DFT results

We ran PBE+D3(BJ) on zinc-blende InP [F-43m] (+3.6% shear strain between [110] and [001]) and found that its strain energy is 4.363 meV atom⁻¹ and its shear stress τ is 1.506 GPa. We ran GGA-PBEsol on In2Ga3AlN6 [P3m1] and found that its density is 6.063 g/cm3, its ⟨d_NN⟩ is 1.959 Å, its a is 3.275 Å, its lattice parameter c is 16.21 Å and its average distance from the N site to its 4 nearest neighbors is 2.015 Å. When BaSnN3 [Pm-3m] (under 6 GPa) is calculated with PW91, the calculated bandgap energy is 0.00 eV. When BaSnHf2O6 [P4/mmm] is calculated with SevenNet-l3i5 (machine-learned potential), the incompressibility is 161 GPa.